Simulation summary

Compound  Case  Functional  Remark  Result
zinc blende AlN with Be on 25% of the cation sites and Hf on 25% of the cation sites  stress-free, one quasi-random Al24Be12Hf12N48 cell  r2SCAN+rVV10  -  effective coordination number of Al 4.0; average length of bonds to Al 1.897 Å; effective coordination number of Hf 4.0; average length of bonds to Hf 2.032 Å; effective coordination number of Be 3.7; average length of bonds to Be 1.820 Å
tetragonal (P42/nmc) HfO2 with Al on 3.12% of the cation sites and H on 1.56% of the anion sites  stress-free, one quasi-random Hf31AlO63H cell  r2SCAN+rVV10  the tetragonal cell is distorted, and is tetragonal only on average  effective coordination number of Al 4.0; average length of bonds to Al 1.806 Å; effective coordination number of Hf 6.5; average length of bonds to Hf 2.126 Å; effective coordination number of O 3.2; average length of bonds to O 2.114 Å
arsenic-substituted AlN in the layered hexagonal structure held planar, with 4.17% of anion sites occupied by As  stress-free, Al48N46As2 cell  r2SCAN+rVV10  -  effective coordination number of Al 4.6; average length of bonds to Al 1.958 Å; effective coordination number of N 4.7; average length of bonds to N 1.954 Å; effective coordination number of As 4.8; average length of bonds to As 2.332 Å
rock salt Al0.67Sc0.33N with C on 2.08% of the anion sites and O on 2.08% of the anion sites  stress-free, one quasi-random Al32Sc16CN46O cell  r2SCAN+rVV10  -  effective coordination number of Al 5.8; average length of bonds to Al 2.068 Å; effective coordination number of Sc 5.9; average length of bonds to Sc 2.163 Å; effective coordination number of N 5.8; average length of bonds to N 2.094 Å
(Mg, Hf) co-doped layered hexagonal AlN with 8.33% Mg and 8.33% Hf on the cation sites, layers held flat  clamped to the wurtzite phase's (0001) plane at +3% biaxial strain, one quasi-random Al40Mg4Hf4N48 cell  r2SCAN+rVV10  -  effective coordination number of Al 4.1; average length of bonds to Al 1.907 Å; effective coordination number of Mg 4.6; average length of bonds to Mg 2.047 Å; effective coordination number of Hf 4.6; average length of bonds to Hf 2.049 Å
layered hexagonal (held flat) Al0.67Sc0.33N with Ca on 2.08% of the cation sites and Si on 2.08% of the cation sites  stress-free, one quasi-random Al30Sc16SiCaN48 cell  r2SCAN+rVV10  -  effective coordination number of Al 4.6; average length of bonds to Al 1.978 Å; effective coordination number of Sc 4.8; average length of bonds to Sc 2.112 Å; effective coordination number of Ca 4.9; average length of bonds to Ca 2.254 Å
HfO2:(Al,Nb) in the polar Pca2₁ phase, on 6.25% and 6.25% of cation sites respectively  clamped to the polar phase's (001) plane at 0% biaxial strain, in its own lowest orientation, one quasi-random Hf28Al2Nb2O64 cell  r2SCAN+rVV10  -  effective coordination number of Al 5.7; average length of bonds to Al 1.960 Å; effective coordination number of Hf 6.6; average length of bonds to Hf 2.124 Å; effective coordination number of Nb 6.4; average length of bonds to Nb 2.036 Å
(Ca, Hf) co-doped layered hexagonal AlN with 16.7% Ca and 16.7% Hf on the cation sites, layers held flat  clamped to the wurtzite phase's (0001) plane at +2% biaxial strain, one quasi-random Al32Ca8Hf8N48 cell  r2SCAN+rVV10  -  effective coordination number of Al 3.7; average length of bonds to Al 1.902 Å; effective coordination number of Ca 4.7; average length of bonds to Ca 2.230 Å; effective coordination number of Hf 4.4; average length of bonds to Hf 2.067 Å
rock salt Al0.75Sc0.25N with As on 4.17% of the anion sites  stress-free, one quasi-random Al36Sc12N46As2 cell  r2SCAN+rVV10  -  effective coordination number of Al 5.4; average length of bonds to Al 2.054 Å; effective coordination number of Sc 5.9; average length of bonds to Sc 2.179 Å; effective coordination number of N 5.6; average length of bonds to N 2.077 Å
zincblende AlN with 8.33% Sb cation substitution  stress-free, one quasi-random Al44Sb4N48 cell  r2SCAN+rVV10  -  effective coordination number of Al 4.0; average length of bonds to Al 1.899 Å; effective coordination number of Sb 3.8; average length of bonds to Sb 2.167 Å; effective coordination number of N 3.8; average length of bonds to N 1.906 Å